Simulation summary

Q: What does DFT-PBEsol give for orthorhombic LaNi2Al5(010) surface in No. 71 (7.0 Å thick)?
A: The specific surface energy is 1.73 J/m².

Task: estimate the BLYP result for hexagonal CaHg2(11-20) surface in No. 191 (7.3 Å thick).
Answer: specific surface energy 0.72 J/m²

Q: What does BLYP give for the (110) surface of Ba2SrSeO6 in Fm-3m (11.8 Å film) (remark: doubtful: it includes the strain energy of another functional's geometry)?
A: The specific surface energy is 1.04 J/m².

Task: estimate the hybrid DFT (HSE06) result for wurtzite-derived Mg2SbN3(110) surface (5.1 Å thick).
Answer: specific surface energy 1.79 J/m²